At the PET-MAD-S 1.6 (machine-learned potential) level, trigonal La3Tl2Ga (P-3m1, #164) shows a volume of 30 Å³ per atom.

At the HSE06 level, rhombohedral SrPtGa2 (R-3m, #166) shows a density of states within about 0.2 eV of the Fermi level of 0.679 states/eV per atom and a mean Fermi velocity of 4.732 10⁵ m/s.

At the PBEsol+DMFT level, tetragonal TiV2Mn3 (P4/mmm, #123) shows a computed band gap of 0.0 eV.

According to r²SCAN+rVV10, W2Mo2SeS7 (P1) has a formation energy of -1.0 eV per atom.

At the AM05 level, tetragonal HfMoCu (P4/nmm, #129) shows a formation energy of -0.2 eV per atom.

At the PET-OMAD-S (machine-learned potential) level, TaNi3 (Fmmm) shows an elastic constant C44 of 131.6 GPa, a Poisson's ratio (Hill average) of 0.294, a longitudinal speed of sound in a polycrystal of 5.428 km/s, a transverse speed of sound in a polycrystal of 2.929 km/s and an elastic Debye temperature of 426.4 K.

At the r2SCAN level, cubic V2MoRe (F-43m, #216) (keeping the V2MoCr lattice) shows a mean distance to the nearest neighbour of 2.583 Å and a mean distance from the Re site to its 8 nearest neighbours of 2.583 Å.

At the r2SCAN level, delta-Al3Ni2 shows a volume of 14 Å³ per atom.

At the MACE-MPA-0 (machine-learned potential) level, D022 VAl3 (I4/mmm) shows a volume of 14 Å³ per atom.

At the r2SCAN level, Ti4Co3Cu (Pmmm) (+3% shear strain between [100] and [010]) (remark: doubtful) shows a lowest optical phonon at the zone centre (negative if imaginary) of 60.18 cm⁻¹.

According to BEEF-vdW, Hg2SeTe (P3m1) (+2.25% uniaxial strain along [1-100]) has a computed band gap of 0.0 eV.

At the PET-MAD-S 1.6 (machine-learned potential) level, monoclinic K2HSBr (P2_1/m, #11) (remark: without LO-TO splitting) shows a highest zone-center phonon frequency of 2618 cm⁻¹.

At the PBEsol level, LiCuIn2Te3Se (Cm) (remark: doubtful: the gap is so narrow that the bands may be inverted) shows a hole mass (harmonic mean over directions) of 0.147 m_e.

At the HSE06 level, monoclinic Hg5ZnS5Te (Cm, #8) shows a volume of 30 Å³ per atom.

According to HSE06, cubic Ag3SbO4 (P-43n, #218) (-1% axial strain in the [110] direction) (remark: doubtful) has a computed smallest direct gap of 0.824 eV.

At the HSE06 level, cubic Mg6HfO8 (Fm-3m, #225) shows a computed band gap of 6.2 eV.

According to MACE-MPA-0 (machine-learned potential), orthorhombic TaW5 (Cmmm, #65) has a volume of 16 Å³ per atom.

At the DD-RSH-CAM level, orthorhombic InTaO4 (Cmmm, #65) (+2% axial strain in the [100] direction) shows a computed band gap of 4.9 eV.

At the SOGGA level, CaMgAgEu (F-43m) (remark: not the ground state) shows a lowest optical phonon at the zone centre (negative if imaginary) of 65.67 cm⁻¹.

According to r²SCAN+rVV10+SOC, monoclinic Na2LaBiTeS3 (Pm, #6) (+1% axial strain in the [001] direction) has a volume of 27 Å³ per atom.

According to r2SCAN, tetragonal BaCaMg (I4mm, #107) has a density of 2.642 g/cm³, a mean distance to the nearest neighbour of 3.550 Å, a lattice constant a of 4.183 Å, a lattice constant c of 14.49 Å and a mean distance from the Mg site to its 12 nearest neighbours of 3.801 Å.

Measurements on unstrained MgSe (phase not stated) find a refractive index of 2.44 (at 589 nm). According to HSE06+BSE, zinc-blende MgSe (F-43m) (+2% biaxial strain in the (110) plane) has a refractive index at 589 nm with excitons of 2.466.

At the PET-OMAD-S (machine-learned potential) level, fluorite-type PtSn2 ((111) plane strained biaxially by -1%) shows an energy relative to the unstrained cell of 0.877 meV/atom and a mean in-plane stress, positive in tension of -0.606 GPa.

At the vdW-DF2 level, FeGa (Cmcm) (remark: not the ground state) shows a density of states within about 0.2 eV of the Fermi level of 0.748 states/eV per atom, a mean Fermi velocity of 3.203 10⁵ m/s, a spin polarisation near the Fermi level of -43.65 % and a largest spin moment on one atom of 1.988 μB.

At the MS1 level, tetragonal WAl (P4/nmm, #129) shows a density of states within about 0.4 eV of the Fermi level of 0.487 states/eV per atom, a Drude plasma energy (mean over directions) of 4.590 eV, a Drude plasma energy (in the basal plane) of 5.121 eV, a Drude plasma energy (along c) of 3.280 eV, a resistivity times mean free path, ρλ (mean over directions) of 13.54 10⁻¹⁶ Ω m² and a resistivity times mean free path, ρλ (in the basal plane) of 10.91 10⁻¹⁶ Ω m².

According to LDA, cubic RuPdZnGa (F-43m, #216) has a density of states within about 0.2 eV of the Fermi level of 0.347 states/eV per atom and a mean Fermi velocity of 6.132 10⁵ m/s.

According to HSE06, monoclinic Cu4SnGeS6 (Cm, #8) ((100) plane strained biaxially by +3%) has a computed smallest direct gap of 0.663 eV, an energy relative to the unstrained cell of 14.68 meV/atom and a mean in-plane stress, positive in tension of 3.825 GPa.

At the SevenNet-l3i5 (machine-learned potential) level, Y2CrN (R-3m) shows a shear modulus (Hill average) of 29.41 GPa, a Young's modulus (Hill average) of 74.93 GPa, an elastic constant C11 of 97.30 GPa, an elastic constant C12 of 44.56 GPa, an elastic constant C13 of 31.44 GPa and an elastic constant C33 of 90.02 GPa.

According to HSE06, monoclinic Ba2ZnNAs (P2_1/m, #11) has a computed band gap of 1.4 eV.

At the HSE12 level, tetragonal Ba5In (P4/mmm, #123) ((100) plane strained biaxially by +1.2%) (remark: without LO-TO splitting) shows a highest zone-center phonon frequency of 78 cm⁻¹.

According to PET-OMat-S (machine-learned potential), cubic MgZrAuPd (F-43m, #216) has a formation energy of -0.7 eV per atom.

At the PBEsol level, monoclinic Cs4H4TeSSe2 (Cm, #8) shows a mean electron effective mass of 0.41 electron masses.